| crystal | theory | work per unit area to separate the interface into two free surfaces [J/m^2] | shortest nearest-neighbour distance across the interface [Å] | potential step due to the interface dipole [eV] |
|---|---|---|---|---|
| P63mc AlN(11-20) on C2/c SnNb2O6(100) | r²SCAN+rVV10 | 1.02 | 1.97 | 1.25 |
| tetragonal AgGaS2 (101)/cubic ZnSe (110) junction | r²SCAN+rVV10 | 0.396 | 2.38 | -0.169 |